PBE predicts that LaSbFe2O6 [R32] has a D(E) averaged from about 0.2 eV below to about 0.2 eV above EF of 0.520 states/eV per atom, a spin polarization ratio near the Fermi energy of -58.11 % and a largest on-site spin moment of 2.774 Bohr magnetons.

PET-OMat-S (machine-learned potential) predicts that La2Mn3AuSi4 [P-4m2] (+1.5% biaxial strain in the (001) plane) has a mean atomic volume of 18 A^3/atom.

PBE predicts that cobalt(II) telluride [P63/mmc] (under 2 GPa) has a D(E) averaged from about 0.2 eV below to about 0.2 eV above EF of 0.808 states/eV per atom and a mean Fermi speed of 3.562 10⁵ m/s.

HSE06+D3(BJ) predicts that stannite-type CuZn2GaS4 (uniaxial strain ∥ [001]: -1%) has a calculated minimum direct band gap of 2.671 eV.

MACE-MPA-0 (machine-learned potential) gives InGaSe3 [R32] a C44 of 4.20 GPa.

As measured, BN (phase not stated) has a band gap of 5.8 eV (298 K). non-SCC DFTB+LJ (tight binding) gives rock-salt boron nitride a calculated bandgap of 2.8 eV.

PBE0@PBE predicts that Cd2ZnF6 [P-3m1] has a calculated bandgap of 5.9 eV.

r²SCAN+rVV10 predicts that Ge2ScSbTe5 [R3m] has a mean atomic volume of 30 A^3/atom.

LDA predicts that Cu2PbO2 [C2/c] (shear strain of +4.5% between the [100] and [010] directions) has a strain energy of 1.412 meV per atom and a shear stress τ of 0.727 GPa.

PBEsol gives Lu4PdGe8 [Pmm2] (under 5 GPa) a mean atomic volume of 18 A^3/atom.

HSE03 gives H4MgO2Cl2 [C2/m] a calculated bandgap of 6.7 eV.

AM05 predicts that palladium silicide [P63/mmc] (under 20 GPa) has a D(E) averaged from about 0.2 eV below to about 0.2 eV above EF of 0.387 states/eV per atom.

r2SCAN predicts that TiTa7 [P2/m] has a mean atomic volume of 18 A^3/atom.

r2SCAN gives Sr2RuNbO6 [P4/mmm] (at 4.5 GPa) (remark: doubtful) a net magnetic moment μ of 0.1 μ_B/atom.

LAK predicts that Cr3MnSi4 [R3] (-1.6% (0001) biaxial strain) (remark: doubtful) has a net magnetic moment μ of 0.7 μ_B/atom.

SevenNet-l3i5 (machine-learned potential) predicts that Mg3ZnF8 [Immm] has a mean atomic volume of 12 A^3/atom.

MACE-MPA-0 (machine-learned potential) predicts that Zn2SeTe [P3m1] (under 2 GPa) has a mean atomic volume of 26 A^3/atom.

PBEsol gives V3Nb3CN5 [Cm] a heat of formation of -1.1 eV per atom.

SevenNet-l3i5 (machine-learned potential) predicts that In3PAs2 [I-4m2] (+3% biaxial strain in the (001) plane) has a mean atomic volume of 29 A^3/atom.

PBE predicts that Fe2PtNi [Pmmm] has a mean atomic volume of 13 A^3/atom.

GFN1-xTB (tight binding) predicts that cubic indium(III) arsenide [F-43m] ((110)-plane biaxial strain: +2.25%, cell clamped out of plane) has a strain energy of 9.793 meV per atom and an average in-plane stress (tensile positive) of 2.361 GPa.

PET-MAD-S 1.6 (machine-learned potential) gives V4Ag5 [I4/mmm] (remark: without LO-TO splitting) a highest Γ-point phonon frequency of 330 cm-1.

PBEsol predicts that barium aluminum tantalate [Fm-3m] (initial space group R-3) has a relative total energy (Fm-3m phase taken as zero) of 0.01 meV per atom, a polycrystalline Poisson's ratio ν (Hill average) of 0.252, an isotropic aggregate VP of 6.407 km/s, a transverse acoustic velocity vT in polycrystalline form of 3.691 km/s and an elastic Debye temperature θD of 525.6 K.

PET-OMat-S (machine-learned potential) gives SiGe5N8 [Pm] a mean atomic volume of 12 A^3/atom.

Experiment gives Si0.5Ge0.5 (alloy, amorphous) an optical gap of 1.45 eV (film, hydrogenated a-Si,Ge:H, about 50 at.% Ge, glow discharge, Tauc plot). PW91 predicts that SiGe [P3m1] has a calculated bandgap of 0.4 eV.

PBEsol gives MgCdTe2 [I-42d] an a-axis lattice constant of 6.457 Å, a c of 12.95 Å, a density ρ of 4.821 g/cm^3, a mean NN distance of 2.792 Å, a distance from tellurium to the closest atom in its first coordination shell of 2.786 Å and a first-shell Te bond distance (max.) of 2.812 Å.

MACE-MPA-0 (machine-learned potential) gives Li2Sb2O3Te3 [R3] (remark: without LO-TO splitting) a highest Γ-point phonon frequency of 439 cm-1.

PBEsol predicts that RbAuSe [Cmcm] (+4.5% (001) biaxial strain) has a static dielectric constant ε0 of 9.

PBEsol gives CrRuAs2 [Pmc21] (fixed CrFeAs2 cell) a mean NN distance of 2.375 Å and an average of the 6 shortest interatomic distances from the Ru site of 2.457 Å.

HSE06 gives CdH2O2 [P-3m1] a calculated minimum direct band gap of 3.592 eV.

PBE+D3(BJ) gives Sb2STe2 [R3m] (+1% (0001) biaxial strain) an a-axis lattice constant of 4.186 Å, a c of 28.36 Å, a density ρ of 6.146 g/cm^3, a mean NN distance of 2.909 Å, a distance from antimony to the closest atom in its first coordination shell of 2.743 Å and a first-shell Sb bond distance (max.) of 3.195 Å.

PBEsol predicts that TlCu4S3 [P4/mmm] has a mean atomic volume of 17 A^3/atom.